r2SCAN+SOC run on Pt5Au (space group Cmmm) (remark: doubtful: it includes the strain energy of another functional's geometry) finished: formation energy from the elements = 0.04 eV atom⁻¹
PET-OMat-S (machine-learned potential) run on MgSc4C2S (space group P-6m2) finished: formation energy from the elements = -0.86 eV atom⁻¹
optPBE-vdW run on Sr2CrSbO6 (space group C2/m) finished: formation energy from the elements = -2.48 eV atom⁻¹
HSE06 run on Ga2STe2 (space group Imm2) finished: formation energy from the elements = -0.53 eV atom⁻¹
SCAN run on ordered Ta0.5Nb0.5W2 (space group Cmm2) (remark: doubtful: it includes the strain energy of another functional's geometry) finished: formation energy from the elements = -0.01 eV atom⁻¹
r2SCAN+D3(BJ) run on ZnTiO3 (zinc metatitanate) (space group Cmc2_1) (remark: doubtful: it includes the strain energy of another functional's geometry) finished: formation energy from the elements = -2.62 eV atom⁻¹; vs experiment: ZnTiO3 (R-3): formation enthalpy = -309.1 kcal/mol (298 K)
PET-OMAD-S (machine-learned potential) run on BeAg2HfTe3Se (space group P1) finished: formation energy from the elements = -0.31 eV atom⁻¹
SevenNet-0 (machine-learned potential) run on CoPt7Ge2 (space group Cm) finished: formation energy from the elements = -0.18 eV atom⁻¹
PET-OMAD-S+D3(BJ) (machine-learned potential) run on KLi2Bi (space group R-3m) finished: formation energy from the elements = -0.52 eV atom⁻¹
PBEsol run on SrCaZnBiAs (space group Cmc2_1) finished: formation energy from the elements = -0.86 eV atom⁻¹
SCAN run on InAl2B2N5 (space group Imm2) (remark: doubtful: it includes the strain energy of another functional's geometry) finished: formation energy from the elements = -0.91 eV atom⁻¹
SCAN+rVV10 run on Hf3TeSe (space group Cmcm) finished: formation energy from the elements = -0.82 eV atom⁻¹